rhombohedral Cu$_{3}$TeS$_{3}$Cl in R3m, No. 160, Se$_{\mathrm{Cl}}$ defect, 1 out of 4
functional: LDA
substitution energy E$_{sub}$: 1.63 eV

monoclinic Ti$_{3}$HfSi$_{8}$ in C2, No. 5, Ga$_{\mathrm{Si}}$ defect (next to 2 Si and 4 Ti), 1 out of 24
functional: MS2
remark: doubtful: it includes the strain energy of another functional's geometry
substitution energy E$_{sub}$: -0.30 eV

PtNiCuAl3 in R3m, Ge substituting for Ni, 1 in 4
functional: r2SCAN+rVV10
substitution energy E$_{sub}$: -0.84 eV

monoclinic In$_{4}$SeS$_{3}$ in Pm, No. 6, Br$_{\mathrm{Se}}$ defect, 1 out of 4
functional: LDA
remark: doubtful: it includes the strain energy of another functional's geometry
substitution energy E$_{sub}$: -0.25 eV

hexagonal WSSe in P-6m2, No. 187, Mo$_{\mathrm{W}}$ defect (next to 6 S), 1 out of 8
functional: PET-OMAD-S+D3(BJ) (machine-learned potential)
substitution energy E$_{sub}$: -0.23 eV

YBiO4 in I41/amd, Pb substituting for Y, 1 in 4
functional: PBEsol
remark: doubtful: it includes the strain energy of another functional's geometry
substitution energy E$_{sub}$: 7.23 eV

C15 CaAl2 in Fd-3m, Pb substituting for Al, 1 in 16
functional: MACE-MPA-0 (machine-learned potential)
substitution energy E$_{sub}$: 0.48 eV

fluorite-type SrCl2 in Fm-3m, Ca substituting for Sr, 1 in 16
functional: PBE
substitution energy E$_{sub}$: 0.59 eV

ScGeSbTe4 in R3m, Ga substituting for Ge, 1 in 4
functional: SevenNet-l3i5 (machine-learned potential)
remark: doubtful: it includes the strain energy of another functional's geometry
substitution energy E$_{sub}$: -0.33 eV

C15 Pd$_{2}$Ca in Fd-3m, No. 227, Ni$_{\mathrm{Pd}}$ defect, 1 out of 16
functional: MACE-MPA-0 (machine-learned potential)
substitution energy E$_{sub}$: 0.63 eV

rhombohedral In$_{2}$PSb in R3m, No. 160, Se$_{\mathrm{Sb}}$ defect, 1 out of 7
functional: LDA
remark: doubtful: it includes the strain energy of another functional's geometry
substitution energy E$_{sub}$: -0.57 eV

trigonal AlIn$_{5}$As$_{6}$ in P3m1, No. 156, Cd$_{\mathrm{In}}$ defect (site 1 of 5), 1 out of 15
functional: rev-vdW-DF2
remark: doubtful: it includes the strain energy of another functional's geometry
substitution energy E$_{sub}$: 0.72 eV